Computed values

| Crystal | Space group | Theory | Result |
|---|---|---|---|
| Y₄IrSeS₂ | P2/m | r²SCAN | unscreened plasma energy of free electrons 3.12 eV; least unscreened plasma energy over polarisations 2.97 eV; lowest plasmon 16.17 eV; sunlight absorbed by an opaque piece 59 %; daylight through a 10 nm film 56 %; width of hyperbolic range 0.00 eV |
| CsHf2Br9 | P2/c | r²SCAN+rVV10 | electrons per atom (filled shells, Cs 5p) 6.0; band centre from the valence band top (filled shells, Cs 5p) -6.59 eV; electrons per atom (filled shells, Hf 5d) 2.5; electrons per atom (filled shells, Br 4p) 5.3; band centre from the valence band top (filled shells, Br 4p) -1.50 eV |
| PbPd$_{2}$O$_{4}$ | I4$_{1}$/a, No. 88 | r²SCAN | energy of formation -0.80 eV per atom |
| CaOsO$_{3}$ | Pnma, No. 62 | HSE06 | calculated least direct gap 0.71 eV |